Q: What does DFT-LDA give for an Ir2Y3Mg(101) slab (P4/mmm) (d_slab = 9.9 Å) (remark: doubtful: it includes the strain energy of another functional's geometry)?
A: The surface energy is 1.7 J/m2.

Q: What does PET-OMat-S (machine-learned potential) give for a Ti3Hf3Ge2Si(10-10) slab (P-62m) (d_slab = 12.1 Å)?
A: The surface energy is 2.0 J/m2.

Q: What does SevenNet-0 (machine-learned potential) give for a Ti4CO(110) slab (I41md) (d_slab = 9.9 Å)?
A: The surface energy is 1.8 J/m2.

Q: What does HSE06 hybrid DFT give for the (11-20) surface of CsHgInCl6 (P312) (6.8 Å film)?
A: The surface energy is 0.1 J/m2.

Q: What does r2SCAN meta-GGA give for an Al2CoFe(110) slab (Fm-3m) (d_slab = 8.0 Å) (remark: doubtful: it includes the strain energy of another functional's geometry)?
A: The surface energy is 2.2 J/m2.

Q: What does PET-OMat-S (machine-learned potential) give for a Sn3NiRh2La3(10-10) slab (P-62m) (d_slab = 19.4 Å)?
A: The surface energy is 0.9 J/m2.

Task: estimate the MACE-MPA-0 (machine-learned potential) result for a Sn2AuPd8(001) slab (Immm) (d_slab = 12.0 Å).
Answer: surface energy 1.3 J/m2

Task: estimate the r2SCAN meta-GGA result for a PdSrBa2(010) slab (Immm) (d_slab = 6.1 Å).
Answer: surface energy 0.4 J/m2

Task: estimate the r2SCAN meta-GGA result for an Y2S3(010) slab (Pnma) (d_slab = 3.8 Å).
Answer: surface energy 0.5 J/m2

Q: What does HSE06 hybrid DFT give for the (10-11) surface of MgPt3Ga3 (R-3) (11.0 Å film) (remark: doubtful: it includes the strain energy of another functional's geometry)?
A: The surface energy is 1.3 J/m2.

Task: estimate the GGA-PBEsol result for the (10-10) surface of Ba2LaAg6 (P6/mmm) (21.6 Å film).
Answer: surface energy 0.7 J/m2

Task: estimate the GGA-PBEsol result for the (100) surface of ZrTi2Nb6 (C2/m) (9.6 Å film).
Answer: surface energy 2.6 J/m2

Q: What does r2SCAN meta-GGA give for an AgRhTe4(100) slab (P2/m) (d_slab = 5.1 Å)?
A: The surface energy is 0.4 J/m2.

Q: What does rev-vdW-DF2 give for a ZnSc4(101) slab (I4/mmm) (d_slab = 6.4 Å) (remark: doubtful: it includes the strain energy of another functional's geometry)?
A: The surface energy is 1.5 J/m2.

Task: estimate the HSE06 hybrid DFT result for the (101) surface of RhSn2 (I4/mcm) (10.6 Å film) (remark: doubtful: it includes the strain energy of another functional's geometry).
Answer: surface energy 0.9 J/m2

Task: estimate the r2SCAN+rVV10 result for an ordered W0.8Mo0.2Si2(100) slab (C2/m) (d_slab = 8.3 Å) (remark: doubtful: it includes the strain energy of another functional's geometry).
Answer: surface energy 2.9 J/m2

Q: What does PET-MAD-S 1.6 (machine-learned potential) give for the (001) surface of SrPtGe (P213) (13.2 Å film)?
A: The surface energy is 1.0 J/m2.

Task: estimate the BEEF-vdW result for the (11-20) surface of La2YO3 (P-3m1) (10.5 Å film) (remark: doubtful: it includes the strain energy of another functional's geometry).
Answer: surface energy 1.2 J/m2

Q: What does GGA-PBEsol give for an ordered Cd0.2Hg0.4Zn0.4Te(010) slab (R3m) (d_slab = 6.7 Å)?
A: The surface energy is 0.2 J/m2.

Q: What does DFT-LDA give for the (100) surface of RbCl3 (P-1) (16.5 Å film) (remark: doubtful: it includes the strain energy of another functional's geometry)?
A: The surface energy is 0.1 J/m2.

Q: What does MACE-MPA-0 (machine-learned potential) give for a Zn3Mo(0001) slab (P63/mmc) (d_slab = 15.5 Å)?
A: The surface energy is 1.3 J/m2.

Q: What does BLYP give for a Sn3IrLa3Ge2(10-10) slab (P-62m) (d_slab = 19.8 Å) (remark: doubtful: it includes the strain energy of another functional's geometry)?
A: The surface energy is 0.4 J/m2.

Q: What does DFT-LDA give for a K2NiF4-type RuSr2O4(001) slab (d_slab = 6.3 Å)?
A: The surface energy is 0.9 J/m2.

Q: What does HSE06 hybrid DFT give for an ordered Ga0.5In0.5As(110) slab (Pmc21) (d_slab = 7.2 Å)?
A: The surface energy is 0.5 J/m2.